Task: estimate the r²SCAN+rVV10//rev-vdW-DF2 result for the loss of one Cl atom from adsorbed IrCl(CO) to the Al/Ir-terminated IrAl(110) surface, leaving Ir(CO)* and Cl* (remark: the same calculation in rev-vdW-DF2 missed its lab check).
Answer: reaction barrier measured from the adsorbed reactant 0.61 eV

Task: estimate the RPBE//rev-vdW-DF2 result for Rh(C₂H₄)Cl₂* → RhCl₂* + C₂H₄* on Al/Rh-terminated RhAl(110) (remark: DFT didn't follow the whole path).
Answer: reaction barrier measured from the adsorbed reactant 0.71 eV

Q: What does r²SCAN+rVV10//rev-vdW-DF2 give for dissociation of adsorbed TiI₃ into adsorbed TiI₂ and an adsorbed I atom on Al-terminated γ-TiAl(110) (remark: the same calculation in rev-vdW-DF2 missed its lab check; the energy of spin polarization is rev-vdW-DF2's; the slab's lower magnetic state isn't used)?
A: The reaction barrier measured from the adsorbed reactant is 0.35 eV.

Q: What does rev-vdW-DF2 give for the decomposition of the PO adsorbate to O and P adatoms on aluminum-terminated Al₃Ti(110) (remark: this method missed its lab check; the saddle is mainly another motion than the bond's breaking)?
A: The reaction barrier measured from the adsorbed reactant is 0.14 eV.

Q: What does rev-vdW-DF2 give for the reaction MoHCp(CO)3* → MoHCp(CO)2* + CO* on Mo(110) (remark: this method missed its lab check; it probably has a faster way to split)?
A: The reaction barrier measured from the adsorbed reactant is 0.03 eV and the ETS − E(gas-phase reactant) is -5.45 eV.

Q: What does rev-vdW-DF2 give for the reaction Ta(NH3)Cl3* → Ta(HCl)(NH2)Cl2* on N-terminated ε-TaN(10-11) (remark: this method missed its lab check)?
A: The reaction barrier measured from the adsorbed reactant is 2.15 eV.

Q: What does r²SCAN+rVV10//rev-vdW-DF2 give for the reaction CH3OH* → CH3* + OH* on Ru(0001) (remark: the same calculation in rev-vdW-DF2 missed its lab check)?
A: The reaction barrier measured from the adsorbed reactant is 1.83 eV and the ETS − E(gas-phase reactant) is 0.91 eV.

Task: estimate the optB88-vdW//rev-vdW-DF2 result for chlorine transfer from adsorbed SiCl₃F to the Si-terminated (101̄1) surface of hexagonal MoSi₂ to form adsorbed SiCl₂F (remark: the same calculation in rev-vdW-DF2 missed its lab check).
Answer: reaction barrier measured from the adsorbed reactant 0.87 eV and ETS − E(gas-phase reactant) 0.35 eV

Task: estimate the optB88-vdW//rev-vdW-DF2 result for splitting of chemisorbed AlCl₂I into adsorbed AlCl₂ and an iodine adatom on Al-terminated Al₃Ta(110) (remark: the same calculation in rev-vdW-DF2 missed its lab check).
Answer: reaction barrier measured from the adsorbed reactant 0.42 eV and ETS − E(gas-phase reactant) -2.00 eV

Task: estimate the r²SCAN+rVV10//rev-vdW-DF2 result for *CH₂CNHCH₂ → *CH₂CNHCH + *H over Rh(111) (remark: the same calculation in rev-vdW-DF2 missed its lab check; the slab's lower magnetic state isn't used).
Answer: reaction barrier measured from the adsorbed reactant 0.79 eV

Task: estimate the optB88-vdW//rev-vdW-DF2 result for *CH₂C(OH)CHCO → *CH₂C(O)CHCO + *H over Ni(111) (remark: the same calculation in rev-vdW-DF2 missed its lab check).
Answer: reaction barrier measured from the adsorbed reactant 0.69 eV and ETS − E(gas-phase reactant) -1.63 eV

Q: What does r²SCAN+rVV10//rev-vdW-DF2 give for the reaction cyclo[CCCHCHCH]* → CCHCHCHC* on Si/Ti-terminated C54-TiSi2(131) (axes a < b < c) (remark: the same calculation in rev-vdW-DF2 missed its lab check)?
A: The reaction barrier measured from the adsorbed reactant is 1.65 eV.

Task: estimate the optB88-vdW//rev-vdW-DF2 result for the reaction CoO(iPr-amd)* → Co(iPr-amd)* + O* on Co(0001) (iPr-amd: N,N'-diisopropylacetamidinate) (remark: the same calculation in rev-vdW-DF2 missed its lab check; the saddle has no imaginary mode on a rigid slab; the barrier may be far too high, as the path may not begin at the reactant's lowest pose).
Answer: reaction barrier measured from the adsorbed reactant 0.95 eV

Task: estimate the RPBE//rev-vdW-DF2 result for the loss of one Cl atom from adsorbed Al(C₂H₅)Cl to the Al/Sc-terminated Al₃Sc(111) surface, leaving Al(C₂H₅)* and Cl*.
Answer: reaction barrier measured from the adsorbed reactant 0.15 eV

Q: What does RPBE//rev-vdW-DF2 give for *CH₃CHCH₃ → *CH₃CCH₃ + *H over W(110)?
A: The reaction barrier measured from the adsorbed reactant is 0.56 eV.

Task: estimate the RPBE//rev-vdW-DF2 result for SiClN(C(CH₃)(NCH₃))(CH₃)* → Me-amd* + SiCl* on the Si-terminated NiSi₂(111) surface (Me-amd: N,N'-dimethylacetamidinate).
Answer: reaction barrier measured from the adsorbed reactant 0.86 eV

Task: estimate the optB88-vdW//rev-vdW-DF2 result for the loss of one H atom from adsorbed NH₂ to the Al/Co-terminated CoAl(110) surface, leaving NH* and H* (remark: the same calculation in rev-vdW-DF2 missed its lab check).
Answer: reaction barrier measured from the adsorbed reactant 0.57 eV

Task: estimate the RPBE//rev-vdW-DF2 result for the reaction SiCl₂CH₂CHCH₂* → CH₂CHCH₂* + SiCl₂* on Si-terminated PtSi(011) (axes b < a < c).
Answer: reaction barrier measured from the adsorbed reactant 0.95 eV

Task: estimate the rev-vdW-DF2 result for the reaction Si(CH3)(N(C(CH3)(NCH3))(CH3))* → SiN(C(CH3)(NCH3))(CH3)* + CH3* on Cu(111) (remark: this method missed its lab check).
Answer: reaction barrier measured from the adsorbed reactant 1.39 eV

Q: What does optB88-vdW//rev-vdW-DF2 give for *CH₂CH(CH₂)O → *CH₂CH(CH)O + *H over Ir(211) (remark: the same calculation in rev-vdW-DF2 missed its lab check)?
A: The reaction barrier measured from the adsorbed reactant is 0.95 eV.

Task: estimate the rev-vdW-DF2 result for SiIOH* → OH* + SiI* on Si-terminated tetragonal WSi₂(112) (remark: this method missed its lab check).
Answer: reaction barrier measured from the adsorbed reactant 0.39 eV

Q: What does RPBE//rev-vdW-DF2 give for CH₃CCHC* → CH₃C* + CHC* on Ni/Si-terminated NiSi(111)?
A: The reaction barrier measured from the adsorbed reactant is 2.15 eV.

Task: estimate the RPBE//rev-vdW-DF2 result for the loss of one H atom from adsorbed CH₃CCHC to the Co/Si-terminated CoSi₂(110) surface, leaving CH₂CCHC* and H*.
Answer: reaction barrier measured from the adsorbed reactant 0.64 eV

Q: What does r²SCAN+rVV10//rev-vdW-DF2 give for the dissociation of cyclo[C(CH₂CH₃)(SiCl₂)CHCHCHCH]* into cyclo[C(CH₂CH₃)(SiCl)CHCHCHCH]* and Cl* on the Si-terminated IrSi(011) surface (axes b < a < c) (remark: the same calculation in rev-vdW-DF2 missed its lab check)?
A: The reaction barrier measured from the adsorbed reactant is 0.41 eV.

Q: What does r²SCAN+rVV10//rev-vdW-DF2 give for splitting of chemisorbed CH₃NH₂ into adsorbed CH₃NH and a hydrogen adatom on Si-terminated NbSi₂(101̄2) (remark: the same calculation in rev-vdW-DF2 missed its lab check; the surface itself rearranges)?
A: The reaction barrier measured from the adsorbed reactant is 1.14 eV.

Q: What does optB88-vdW//rev-vdW-DF2 give for the reaction MoBr4* → MoBr3* + Br* on Si-terminated Mo3Si(110) (remark: the same calculation in rev-vdW-DF2 missed its lab check; it probably has a faster way to split)?
A: The reaction barrier measured from the adsorbed reactant is 0.23 eV and the ETS − E(gas-phase reactant) is -3.29 eV.

Task: estimate the optB88-vdW//rev-vdW-DF2 result for the loss of one Cl atom from adsorbed SiH₂Cl to the Co/Si-terminated CoSi(100) surface, leaving SiH₂* and Cl* (remark: the same calculation in rev-vdW-DF2 missed its lab check; the top lies below the separated reactants or products).
Answer: reaction barrier measured from the adsorbed reactant 0.12 eV

Q: What does r²SCAN+rVV10//rev-vdW-DF2 give for the loss of one F atom from adsorbed Ti(NH₃)F₃ to the N/Ti-terminated TiN(100) surface, leaving Ti(NH₃)F₂* and F* (remark: the same calculation in rev-vdW-DF2 missed its lab check)?
A: The reaction barrier measured from the adsorbed reactant is 1.15 eV.

Q: What does r²SCAN+rVV10//rev-vdW-DF2 give for the elementary step CH₃CH* → CH₂CH* + H* on the Si-terminated (210) surface of TiSi (cell with b < c < a) (remark: the same calculation in rev-vdW-DF2 missed its lab check)?
A: The reaction barrier measured from the adsorbed reactant is 0.68 eV.

Q: What does RPBE//rev-vdW-DF2 give for the reaction AlH(CH3)* → AlH* + CH3* on Al/Ni-terminated NiAl(110)?
A: The reaction barrier measured from the adsorbed reactant is 1.24 eV.

Q: What does optB88-vdW//rev-vdW-DF2 give for the reaction Ru(Me-amd)(CO)* → Ru(Me-amd)* + CO* on Al-terminated RuAl(100) (Me-amd: N,N'-dimethylacetamidinate) (remark: the same calculation in rev-vdW-DF2 missed its lab check)?
A: The reaction barrier measured from the adsorbed reactant is 2.26 eV.

Task: estimate the optB88-vdW//rev-vdW-DF2 result for the reaction CH₂NH* → CHNH* + H* on Ru/Si-terminated CsCl-type RuSi(110) (remark: the same calculation in rev-vdW-DF2 missed its lab check).
Answer: reaction barrier measured from the adsorbed reactant 0.76 eV and ETS − E(gas-phase reactant) -0.43 eV